First-principles data

- cyclo[C(CH₂CH₃)(SiI₃)CHCHCHCH]* → cyclo[C(CH₂CH₃)(SiI₂)CHCHCHCH]* + I* on Ni/Si-terminated NiSi(111): rev-vdW-DF2 (remark: the barrier may be too low, as DFT didn't follow the whole path) Si-I distance in the transition state (breaking bond) 3.04 Å, magnitude of the transition state's imaginary frequency (rigid slab) 16 cm-1, net Bader charge on the adsorbate in the transition state -1.29 e, zero-point correction to the forward barrier -0.02 eV
- clean Ru(0001), C atom (in C8H24N4Ta; bonded to 3 H and N; one of 8 alike) of reacted Ta(NMe2)5 (split into C8H24N4Ta (on Ru) and C2H6N (on Ru)), adsorption density 0.99 nm⁻²: r2SCAN+rVV10 (remark: other products may be lower) shortest bond length C-H 1.08 Å, longest bond length C-H 1.10 Å, bond length C-N 1.47 Å, height above the adsorbate-free surface's top heavy atom 3.1 Å
- α-quartz SiO2 (P3221), P on Si's site next to a vacancy of O, charge 0, spin 1/2, about C1 symmetry, nucleus: O with 1 Si at 1.62 Å and 1 P at 1.64 Å, 4.11 Å from the atom with the most spin: r2SCAN on HSE06 geometries quadrupole coupling eQVzz/h of ¹⁷O -6.39 MHz, net spin on the atom (in its Voronoi cell) 0.097 electrons
- the reaction SiOH* → OH* + Si* on Si-terminated Mo3Si(110): RPBE//rev-vdW-DF2 (remark: not checked against measurements) reaction energy (each species adsorbed separately) 0.10 eV
- Rh (Fm-3m, cubic), self-supporting film (orientation (100), thickness 1.14 nm), 6 atomic layers thick, top surface covered by an ordered nitrogen overlayer at 6.9 atoms nm⁻², T = 300 K, current ∥ [001]: DFT (r2SCAN) (remark: not checked against measurements) ballistic conductance per width 22.8 G₀/nm, ballistic conductance per cross-sectional area 1.55 ×10¹⁵ S/m², ratio to the bulk's ballistic conductance per area 0.652, ratio to the bulk's conductivity (at the same constant relaxation time) 0.379, ratio to the clean film's ballistic conductance (along the same crystal direction) 0.822
- beta-Si₃N₄ (P6₃/m, hexagonal), interstitial O atom adjacent to an interstitial H atom, charge state +1: DFT (r2SCAN) Bader charge of N (one atom 3.1 Å from the defect's centre) -2.31 e, Bader charge of N (one atom 3.2 Å from the defect's centre) -2.31 e, Bader charge of N (one atom 3.9 Å from the defect's centre) -2.31 e, Bader charge of N (one atom 4.2 Å from the defect's centre) -2.31 e, Bader charge of N (one atom 4.4 Å from the defect's centre) -2.30 e
- Mg1 O1, substitutional Fe impurity at the Mg site, global-minimum configuration found for each charge state: hybrid DFT (HSE06) (remark: not checked against measurements) transition level above valence band (0/-1) 6.00 eV, pressure coefficient of the transition level's height above the valence band (0/-1) 19 meV/GPa, pressure coefficient of the transition level's depth below the conduction band (0/-1) 45 meV/GPa
- SiCl₂N(CH₃)₂ on tetragonal WSi₂(112) with Si termination: rev-vdW-DF2 (remark: this method missed its lab check) formation energy (against CH4(g), NH3(g), SiH4(g), HCl(g) and H2(g)) -2.03 eV